Computed values

HfBBr in R3m by r2SCAN+rVV10 -> theoretical band gap 0.00 eV
K2Cu2SnTe4 in Fmm2 by HSE06 -> theoretical band gap 0.85 eV